DFT results

Formula & Symmetry & System & Theory & Result \\
\hline
rhombohedral bismuth selenide & - & beryllium atom occupying a bismuth lattice site (BeBi), 1 of 14 replaced & r²SCAN+D3(BJ) & a 4.103 angstrom; c-axis length 29.30 angstrom; average distance from the dopant site to its 6 nearest neighbors 3.025 angstrom; volume change per atom -2.263 % \\
Ta₂WSi₂ & P4/mbm, #127 & - & r2SCAN & a 6.545 angstrom; c-axis length 3.537 angstrom; theoretical density 13.20 g/cm^3; mean nearest-neighbour distance 2.507 angstrom; smallest interatomic separation 2.417 angstrom \\
Rb₃LuF₆ & C2/m, #12 & chlorine atom occupying a fluorine lattice site (ClF) (3-fold site), 1 of 18 replaced & HSE06 & a 11.61 angstrom; cell length b 6.620 angstrom; c-axis length 6.741 angstrom; mean dopant–nearest-neighbour distance 2.664 angstrom; volume change per atom 3.514 % \\
LaZn₂GaGe & Cmme, #67 & nickel atom occupying a germanium lattice site (NiGe), 1 of 6 replaced & r2SCAN & a 6.028 angstrom; cell length b 6.038 angstrom; c-axis length 10.62 angstrom; average distance from the dopant site to its 5 nearest neighbors 2.402 angstrom; volume change per atom -0.818 % \\